Computed values

| Crystal | Space group | Case | Functional | Calculated bandgap [eV] |
|---|---|---|---|---|
| B3 Ga1 In2 N3 P3 | P31m | - | HSEsol | 0.80 |
| CdZnTe2 | I-42d | (110) surface, 6.7 Å film | HSE06@PBE | 2.28 |